Compound; Symmetry; Functional; Mixing enthalpy with respect to R-3m GaInN2 and R-3m GaAlN2 [meV per atom]
Ga4Al3InN8; R-3m; DFT-PBE; 64.52